DFT results

Crystal; Space group; System; Functional; Remark; Result
tantalum niobium vanadium carbide (TaNb2VC2); No. 8; -; PBE; -; DOS near E_F (about ±0.2 eV) 0.381 states/eV per atom
intermetallic Co4Mn3Al; No. 229; -; optB88-vdW; -; "DOS near E_F (about ±0.2 eV) 0.603 states/eV per atom; spin polarization near E_F 83.50 %; maximum local spin moment 2.701 μB"
TaNbC2; R-3m; -; PBE; -; "DOS near E_F (about ±0.2 eV) 0.322 states/eV per atom; average Fermi velocity 7.694 10⁵ m/s"
intermetallic TaW6; No. 69; -2% (010) biaxial strain; PBE; -; "DOS near E_F (about ±0.2 eV) 0.399 states/eV per atom; total energy per atom referenced to zero strain 22.93 meV/atom; average of the two in-plane principal stresses (tension taken as positive) -11.20 GPa"
zirconium mononitride; No. 194; -; PBE; doubtful; "DOS near E_F (about ±0.2 eV) 0.427 states/eV per atom; average Fermi velocity 6.123 10⁵ m/s"
NaCl-type silver(I) fluoride; -; uniaxial [001] strain of -2.4%; LDA; doubtful; DOS near E_F (about ±0.2 eV) 0.242 states/eV per atom
Nb2AsP; Imm2; -1.5% biaxial strain in the (001) plane; PBE; -; "DOS near E_F (about ±0.2 eV) 0.194 states/eV per atom; total energy per atom referenced to zero strain 8.076 meV/atom; average of the two in-plane principal stresses (tension taken as positive) -5.024 GPa"
SrSi2; P-3m1; -; PBE; -; "DOS near E_F (about ±0.2 eV) 0.206 states/eV per atom; average Fermi velocity 6.129 10⁵ m/s; polycrystalline shear modulus in the Voigt-Reuss-Hill approximation 33.64 GPa; aggregate Young's modulus Y (VRH) 83.83 GPa; elastic constant C11 122.3 GPa; elastic constant C12 44.49 GPa"
intermetallic HfTi8; No. 38; +2% (001) biaxial strain; PBEsol; -; "DOS near E_F (about ±0.2 eV) 0.985 states/eV per atom; total energy per atom referenced to zero strain 8.551 meV/atom; average of the two in-plane principal stresses (tension taken as positive) 4.441 GPa"
intermetallic ZrTa2; No. 139; uniaxial [001] strain of +1.5%; rSCAN; -; DOS near E_F (about ±0.2 eV) 1.194 states/eV per atom
sodium thallium aluminum chloride (Na2TlAlCl6); No. 123; -; PBEsol; -; DOS near E_F (about ±0.2 eV) 0.077 states/eV per atom
tungsten platinum sulfide (WPtS4); No. 187; +1% (0001) biaxial strain; PBE+D3(BJ); -; "DOS near E_F (about ±0.2 eV) 0.497 states/eV per atom; total energy per atom referenced to zero strain 1.925 meV/atom; average of the two in-plane principal stresses (tension taken as positive) 1.862 GPa"